Calculations on the gas-phase ligand exchange Ta(C2H5)(CH3)3Cl + Zn(C2H5)2 → Ta(C2H5)2(CH3)3 + Zn(C2H5)Cl with ωB97M-V//ωB97X-D3(BJ) (remark: not checked against measurements; the saddle lies below the separated products) yield a 298 K activation enthalpy for the singlet channel measured from the separated-reactant asymptote of 16.7 kJ/mol.
Calculations on the gas-phase protolysis MoBr4 + HN(CH3)2 → Mo(N(CH3)2)Br3 + HBr with PBE0-D3(BJ)//ωB97X-D3(BJ) (remark: the same calculation in ωB97M-V missed its lab check on activation energies) yield a ΔH‡ (298 K, triplet path, vs. separated reactants) of 17.1 kJ/mol.
Calculations on the gas-phase abstraction Ta((CH3)3CN)(N(CH3)2)3 + CH3 → Ta((CH3)3CN)(CH3NCH2)(N(CH3)2)2 + CH4 with PW6B95-D3(BJ)//ωB97X-D3(BJ) (remark: the same calculation in ωB97M-V missed its lab check on activation energies) yield an enthalpic barrier at 298 K from infinitely separated reactants along the doublet reaction path of 22.0 kJ/mol.
With PBE0-D3(BJ)//ωB97X-D3(BJ), we obtain for the homogeneous gas-phase protolytic reaction between GeCl<sub>4</sub> and (CH<sub>3</sub>)<sub>3</sub>CNH<sub>2</sub> producing GeCl<sub>3</sub>NHC(CH<sub>3</sub>)<sub>3</sub> and HCl (remark: the same calculation in ωB97M-V missed its lab check on activation energies) a 298 K activation enthalpy for the singlet channel measured from the separated-reactant asymptote of 34.1 kJ/mol.
Calculations on the homogeneous gas-phase protolytic reaction between RuO(OH)F<sub>3</sub> and H<sub>2</sub>O producing RuO(OH)<sub>2</sub>F<sub>2</sub> and HF with PBE0-D3(BJ)//ωB97X-D3(BJ) (remark: the same calculation in ωB97M-V missed its lab check on activation energies) yield a 298 K activation enthalpy for the singlet channel measured from the separated-reactant asymptote of 5.8 kJ/mol.
With ωB97M-V//ωB97X-D3(BJ), we obtain for the gas-phase reaction WF6 + Si(OH)(OSiH3)3 → W(OH)F5 + SiF(OSiH3)3 (second reactant: a molecular model of a lone silanol; surface modeled: silica) (remark: not checked against measurements; a lower saddle may exist) a 298 K activation enthalpy for the singlet channel measured from the separated-reactant asymptote of 52.7 kJ/mol.
With ωB97M-V//ωB97X-D3(BJ), we obtain for the gas-phase ligand exchange AlH(CH3)2 + Si(CH3)3(N(CH3)2) → Al(N(CH3)2)(CH3)2 + SiH(CH3)3 (remark: not checked against measurements) a 298 K activation enthalpy for the singlet channel measured from the separated-reactant asymptote of -11.8 kJ/mol.
With PW6B95-D3(BJ)//ωB97X-D3(BJ), we obtain for the homogeneous gas-phase protolytic reaction between IrF<sub>6</sub> and CH<sub>3</sub>SH producing Ir(CH<sub>3</sub>S)F<sub>5</sub> and HF (remark: the same calculation in ωB97M-V missed its lab check on activation energies; strong spin-orbit coupling is left out) an enthalpic barrier at 298 K from infinitely separated reactants along the doublet reaction path of 43.4 kJ/mol.